{"compound": "2H-WSSe", "space_group": "P63mc", "method": "optB88-vdW", "effective mass of electrons [m₀]": 0.55}
{"compound": "CsCdF2I", "space_group": "Pmmm", "system": "on the lattice of CsPbF2I", "method": "TPSS", "computed smallest direct gap [eV]": 2.121}
{"compound": "Fe3CoMn2", "space_group": "P3m1", "method": "PET-OMat-S (machine-learned potential)", "Hill-averaged shear modulus G_H [GPa]": 116.4, "Young's modulus (Voigt–Reuss–Hill average) [GPa]": 283.3, "C11 [GPa]": 336.1, "C12 [GPa]": 93.80, "C13 [GPa]": 69.63, "C33 [GPa]": 363.0}
{"compound": "WSTe", "space_group": "Pm", "method": "GLLB-SC", "computed band-gap energy [eV]": 0.87}
{"compound": "In7AlP7As", "space_group": "Pm", "method": "DFT-PBE", "remark": "doubtful: it includes the strain energy of another functional's geometry", "heat of formation [eV/atom]": -0.26}
{"compound": "Ge3P4", "space_group": "P63/m", "method": "PET-OMat-S (machine-learned potential)", "heat of formation [eV/atom]": 0.23}
{"compound": "Ti3Mo2Cu5", "space_group": "P3m1", "system": "at 10 GPa", "method": "DFT (r2SCAN)", "cell volume per atom [Å^3/atom]": 13.3}
{"compound": "SiGe", "space_group": "P3m1", "system": "+3.6% uniaxial strain along [11-20]", "method": "DFT-PBE", "strain energy [meV/atom]": 11.72, "uniaxial stress (+ tensile, − compressive) [GPa]": 4.517}
{"compound": "FeBi2Se4 (iron bismuth selenide)", "system": "isolated sheet, +1.5% biaxial strain in its plane", "method": "DFT (LDA)", "magnetic moment [Bohr magnetons per atom]": 0.56}
{"compound": "cubic In5AgS8", "system": "+1% biaxial strain in the (001) plane", "method": "PW91", "strain energy [meV/atom]": 0.639, "mean in-plane stress σ_∥ (positive = tensile) [GPa]": 0.426}
{"compound": "Sr2Bi2Te5 (strontium bismuth telluride)", "space_group": "P-3m1", "method": "r2SCAN+rVV10", "remark": "without LO-TO splitting", "ω_max(Γ) [cm^-1]": 139}
{"compound": "BiSbSe3", "space_group": "C2", "method": "GLLB-SC", "effective mass of electrons [m₀]": 0.25}